- amorphous InGaZnO4, In atom (bonded to 5 O; 2.90 Å from the defect) at an O vacancy (charge 0; the missing O was bonded to 1 In, 1 Ga and 1 Zn; nearest metals In at 1.8 Å, Zn at 1.9 Å, Ga at 2.3 Å, In at 2.9 Å and In at 3.5 Å): r2SCAN (remark: not checked against measurements; a learned potential made the glass; with the core hole its sign may differ) initial-state indium 1s core-electron binding energy minus its mean value in the film without defects 0.33 eV, In 1s binding energy shift in the initial-state approximation, relative to the same atom without the defect -0.07 eV